Computed values

oxidation by H2O2 in the presence of F⁻ in water of the Si-C bond of Si(OH)2F-CH2SiH3, a molecular model of SiC or SiCO, 3 more explicit waters, c(etchant) = 1 mol/L, etchant preassembled, oxidation in multiple steps; ωB97M-V/SMD//B3LYP-D4 (remark: this method missed its lab check); E_el(reactant complex) − E_el(separated reactants): -53.3 kJ/mol; TS1 electronic energy relative to infinitely separated reactants (Si-O bond forming, H transferring): -17.8 kJ/mol; electronic energy of the adduct intermediate relative to the separated reactants: -23.8 kJ/mol; electronic energy ΔE of the product complex referenced to the free reactants: -364.2 kJ/mol
amorphous HfO2 with 6.7 OH per nm², band of the O-H stretch of weakly hydrogen-bonded OH bonded to two Hf (the lower in wavenumber of 2 such; one mode per cell) at the reacting site before the step O-HfCl3* + H2O → O-HfCl2(OH)* + HCl (earlier: HfCl4 binds at O-H and loses Cl as HCl), 1.2 nm² cell; rev-vdW-DF2 (remark: one small patch, and a learned potential made the glass); ⟨d⟩ of the stretching bonds: 0.979 angstrom
perovskite BaTiO3 with 4 Na for Ba and 4 Ta for Ti in 8 formula units, one quasi-random cell, stress-free; DFT-LDA (remark: not checked against measurements); energy of formation from the perovskites, 0.5 BaTiO3 + 0.5 NaTaO3: 143.6 meV per formula unit
aqueous conversion of [Ni(C6H18N4)(H2O)2]²⁺ (octahedral, triplet, ligand bound by 4 amine N) to [Ni(C6H18N4)]²⁺ (square planar, singlet, ligand bound by 4 amine N), balanced by liquid water; ligand, in any protonation state: triethylenetetramine; r2SCAN-D4/SMD//B3LYP-D4 with no outer waters (remark: not checked against measurements); standard free energy change ΔG° at 25 °C: 9.5 kJ/mol
alpha-quartz SiO2, nitrogen-lithium pair (N_O–Li_i), charge +1, spin 1/2, about C1 symmetry, nucleus: O with 2 Si at 1.59 to 1.62 Å, 2.71 Å from the atom with the most spin; HSE; atomic p spin population ρ_p (PAW sphere): 0.016 electrons
bare r-TiO2(110) (rutile phase), C atom (in C6H14N; bonded to 3 H and C; one of 4 alike) of the adsorbed product of the step SiH3(NiPr2) → SiH3* + NiPr2*, coverage = 0.87/nm2; HSE06 ΔSCF on r2SCAN+rVV10 geometries (remark: its lab check passed, but had no case like this; the product may have lower forms); binding energy E_b of the carbon 1s level with respect to the vacuum level of the surface without adsorbates (calibrated to one measured line): 289.99 eV
reaction TiCpCl3* + H* → TiCl3* + CpH* on Al-terminated Al3Ti(110) precovered with 17.1 H per nm², in-plane cell area 1.4 nm²; harmonic transition-state theory on r2SCAN+rVV10//rev-vdW-DF2 (remark: the same calculation in rev-vdW-DF2 missed its lab check on clean surfaces' barriers; the layer rearranges into a higher form than its reference, and a lower one may exist; the barrier may be too high, as the path starts above the reactants' lowest state; the search may have missed a lower arrangement of the layer; a lower path, on which other bonds change too, may exist; the path may rise further; only an estimate, as no saddle converged; may be too fast, as any rise to the separated fragments isn't counted); log10(k_f/s⁻¹) at 200 °C, per site at unit coverages: -28.2; log10(k_f/s⁻¹) at 300 °C, per site at unit coverages: -20.8; log10(k_f/s⁻¹) at 400 °C, per site at unit coverages: -15.6
zinc-blende GaAs (#216), gallium-on-arsenic antisite (GaAs), N↑ − N↓ equivalent to 3 μB at q = +1 and 2 μB at q = 0; HSE (remark: the spin is unsure); donor level (0/1+) above E_v: 0.11 eV; donor level (0/1+) below E_c: 1.24 eV
the aqueous cleavage of the Si-N bond of Si(SiH3)2(NH2)-NHSiH3 (a cluster model of silicon-rich nitride) by HF2⁻, 3 further explicit waters, etchant at 1 mol/L, associative path; PBE0-D3(BJ)/SMD//B3LYP-D4 (remark: this method missed its lab check); Gibbs free energy of the fourth intermediate (adduct) relative to the separated reactants at 25 °C: 34.7 kJ/mol; Gibbs free energy of the fifth transition state (Si–N bond cleavage) relative to the separated reactants at 25 °C: 37.6 kJ/mol; G(product complex) − G(separated reactants) at 25 °C: -26.7 kJ/mol
Ge(111) with one H atom bonded to every first-layer Ge atom, reaction Ge-H* + AlMe3 → Ge-AlMe2* + CH4 (ligand exchange on a hydrogen-ended surface), A = 1.25 nm² per surface cell; rev-vdW-DF2//r2SCAN+rVV10 (remark: not checked against measurements); precursor-state adsorption energy before reaction (negative = bound): -0.44 eV; E_rxn (separated products vs. separated reactants): -0.94 eV; reaction energy ΔE, separated reactants → adsorbed products (before desorption): -1.08 eV; energy cost of desorbing the gaseous product from the surface: 0.15 eV
Ir(hfac)(CO)2 on the Ir(100) surface, hfac: hexafluoroacetylacetonate; optB88-vdW//rev-vdW-DF2 (remark: the same calculation in rev-vdW-DF2 missed its lab check on binding energies); ΔG of adsorption at 200 °C and a pressure of 10 Pa, harmonic adsorbate model: -2.05 eV; ΔG of adsorption at 300 °C and a pressure of 10 Pa, harmonic adsorbate model: -1.75 eV; ΔG of adsorption at 400 °C and a pressure of 10 Pa, harmonic adsorbate model: -1.45 eV
4H-SiC (#186), sulfur-sulfur pair (SC–SC), 4H polytype, charge +1, Cs symmetry, atom: the defect's S, with 4 Si as neighbours; PBEsol at r2SCAN's lattice; Einstein frequency along the stiffest axis (all other atoms fixed): 410 1/cm